PET-MAD-S 1.6 (machine-learned potential) gives the (010) facet of ferroelectric NaNO2 (film 8.1 angstroms in thickness) a surface energy of 0.43 J/m².